Computed values

InMo3Te3 [P63/m] by HSE06 → calculated bandgap energy 0.0 eV; vs expt.: band gap = 0 eV (a metal, no gap)